First-principles data

crystal; system; functional; remark; log10 of net reaction events per site per second at 150 °C, disregarding competing reactions; log10 of net reaction events per site per second at 250 °C, disregarding competing reactions; log10 of net reaction events per site per second at 350 °C, disregarding competing reactions
amorphous HfO2 with 6.7 OH/nm²; "reaction [C4H7O2]* + HfCl4 → Cl* + [C4H7O2]HfCl3* at a full inhibitor layer of butanoic acid (bound by nPrCOOH + OH* → C4H7O2* + H2O; 5.0 per nm²), 1.19 nm² cell, gas at 10 Pa"; transition-state theory on optB88-vdW//r²SCAN+rVV10; "not checked against measurements; a higher saddle may lie on the way; an unconfirmed saddle; in the adsorbed product the ligand only bridges to the surface; one patch of a glass that a learned potential made; the product can fall back, so it assumes a further step that takes 1 s; with estimated vibrations"; -11.8; -12.2; -12.3
W (110), bare; "reaction [C4H11O3Si]H* + Hf(NMe2)4 → [C4H11O3Si]Hf(NMe2)3* + HNMe2 (Hf(NMe2)4 = tetrakis(dimethylamido)hafnium) at a full inhibitor layer of butyltrihydroxysilane (bound by Si(nBu)(OH)3 → SiC4H11O3* + ½ H2; 5.4 per nm²), 1.48 nm² cell, gas at 10 Pa"; transition-state theory on optB88-vdW//r²SCAN+rVV10; "not checked against measurements; from a constrained structure, not a true saddle; the final products' energy is unknown; with estimated vibrations"; -42.3; -35.5; -30.9
bare Ru(0001); "reaction HfCp(NMe2)3 → C11H22HfN3* + H* (by C-H scission; HfCp(NMe2)3 = (cyclopentadienyl)tris(dimethylamido)hafnium) at a full inhibitor layer of benzenethiol (bound by PhSH → C6H5S* + ½ H2; 1.9 per nm²), less one molecule per cell,, 1.57 nm² cell, gas at 10 Pa"; transition-state theory on rev-vdW-DF2//r²SCAN+rVV10; "not checked against measurements; an unconfirmed saddle; assumes that the H is carried off; the inhibitors move aside, over an unknown barrier; with estimated vibrations"; 4.1; 4.0; 2.9
bare Cu(111); "reaction [C4H9S]* + Ru(C6H6)(chd) → [C4H9S]Ru(C6H6)* + chd (Ru(C6H6)(chd) = (benzene)(1,3-cyclohexadiene)ruthenium) at a full inhibitor layer of butanethiol (bound by BuSH → C4H9S* + ½ H2; 6.1 per nm²), 1.48 nm² cell, gas at 10 Pa"; transition-state theory on r²SCAN+rVV10; "not checked against measurements; from a constrained structure, not a true saddle; the final products' energy is unknown; with estimated vibrations"; -90.7; -73.5; -61.7